Calculated properties

Q: What does G0W0@ωB97X-D3(BJ)//ωB97X-D3(BJ) give for gaseous C2F4 (name: tetrafluoroethylene)?
A: The binding energy of occupied level 7, counted from the highest, with levels of like energy grouped is 19.4 eV and the binding energy of occupied level 8, counted from the highest, with levels of like energy grouped is 19.7 eV.